Crystal & Symmetry & System & Theory & Result \\
\hline
CoPdAu$_2$Sn$_4$ & C2/m & -2.4% biaxial strain in the (100) plane & r²SCAN & longest distance from Au to its first shell of neighbours 2.882 Å; strain normal to the (100) plane 2.347 % \\
LaAuZn$_2$Si & Imm2 & +2.4% uniaxial strain along [100] & r²SCAN & longest distance from Au to its first shell of neighbours 2.625 Å; mean transverse strain -0.675 % \\
Au$_6$Mn$_5$ & Immm & at 4 GPa & GGA-PBEsol & longest distance from Au to its first shell of neighbours 2.842 Å; change in volume -2.836 % \\
VAu$_2$ & Cmcm & - & GGA-PBEsol & longest distance from Au to its first shell of neighbours 2.836 Å \\